crystal; symmetry; case; theory; result
tetragonal intermetallic MgIn5; I4/mcm, tetragonal; -; r2SCAN+rVV10; bulk elastic modulus 44 GPa
hexagonal Ba2BiRuO6 (barium bismuth ruthenium oxide); P63/mmc, hexagonal; (10-10)-oriented surface; r2SCAN; ionization energy 3.9 eV
orthorhombic MgTiN2 (magnesium titanium nitride); Pnma, orthorhombic; -; r2SCAN; magnetic moment per atom 0.0 μ_B/atom
orthorhombic LiGeSi3As4; Pbam, orthorhombic; -; r2SCAN+rVV10; "modulus of rigidity (G) 17 GPa; Young modulus 44 GPa"
MnFe6Co4Al; Pmma; -; r2SCAN; heat of formation -0.2 eV per atom
cubic intermetallic La3Pt3Bi4; I-43d, cubic; -; r2SCAN+rVV10; bulk elastic modulus 84 GPa
hexagonal Ca2Th3Ge3 (calcium thorium germanide); P63/mcm, hexagonal; -; PBEsol; cell volume per atom 26 Å³/atom
orthorhombic Rb2CdZn5O7 (rubidium cadmium zinc oxide); Pmn21, orthorhombic; -; r2SCAN+rVV10; magnetic moment per atom 0.0 μ_B/atom
trigonal Bi6Sc5IrTe6O36(01-12) slab; P321, trigonal; -; r2SCAN; specific surface energy 0.9 J/m2
monoclinic Ag2Ga2AlO5(OH); P21/m, monoclinic; -; HSE06; calculated band gap 2.9 eV
trigonal Ti2NF2; P-3m1, trigonal; -; r2SCAN; cell volume per atom 11 Å³/atom
tetragonal KIn6SbAs4Te2; P-4m2, tetragonal; -; r2SCAN; cell volume per atom 32 Å³/atom